Simulation summary

Li5AlN2Te (P4/mmm) was studied in DFT-HSE06, where its theoretical minimum direct band gap equals 1.318 eV.